First-principles data

We ran HSE06 on r²SCAN geometries on an O atom (bonded to 1 Ga and 2 Zn; to 1 Ga and 3 Zn without the defect; 2.85 Å from the defect) at an O vacancy (charge 0; the missing O was bonded to 1 Ga and 3 Zn; nearest metals Zn at 1.7 Å, Ga at 1.8 Å, Zn at 2.2 Å, Zn at 3.3 Å and Zn at 3.5 Å) in reduced-density amorphous InGaZnO4 (ρ = 5.53 g cm⁻³) (remark: such values missed their lab check; a learned potential made the glass) and found that its NQCC C_Q for ¹⁷O is 4.51 MHz.

We ran r²SCAN on r²SCAN+rVV10 geometries on a free-standing (112) slab of tetragonal (P42/nmc) Hf0.5Zr0.5O2 with 8 cation layers (indexed with a = 3.6 Å, b = 3.6 Å, c = 5.2 Å, Hf and Zr on alternating planes, each surface with 1 NH in place of O per 37 Å²) (remark: not checked against measurements; it may have no barrier to the lower form; only metastable) and found that its specific surface energy (mean of both faces, relative to the crystal and free NH3 and H2O at 0 K) is 2.15 J m-2 and its formation energy relative to bulk monoclinic P21/c and gas-phase NH3 and H2O at 0 K is 729.9 meV per cation.

When the etch step (*Si)2(*SiBr)SiBr + HBr(g) → (*Si)2SiBr2 + *SiHBr (HBr breaking the Si-Si dimer bond) on Si(100)-(2×1):Br with one Br on each dimer atom (surface area of 1.18 nm² per cell) is calculated with rev-vdW-DF2//r²SCAN+rVV10 (remark: r2SCAN+rVV10 missed its lab check on barriers), the activation energy from the adsorbed state is 1.88 eV, the saddle-point energy relative to the separated reactants is 1.71 eV, the reverse barrier is 1.19 eV and the highest overall barrier between any state and a later state on the energy profile is 1.88 eV.

When a surface Si atom (bonded to H, 4 Ni and Si; 0.2 Å above the adsorbate-free surface's top heavy atom) beside reacted EtSH (split into C2H5S (on Si) and H (on Si)) on bare NiSi(010), in the setting Pnma, whose b is the shortest axis (coverage 0.89 per nm²) is calculated with r²SCAN on r²SCAN+rVV10 geometries (remark: the thin slab distorts; the surface is metastable, as it has a lower form; other products may be lower), the initial-state Bader charge of Si (no core hole) is 0.95 e and the final-state partial charge on Si from Bader analysis, including the charge of the core hole is 0.03 e.